BiMnSbSe2S2 [No. 4]
functional: r2SCAN+rVV10
largest atomic moment: 4.26 μB
magnetisation: 0.00 T
lead of parallel spins over the best other order: -16.5 meV per magnetic atom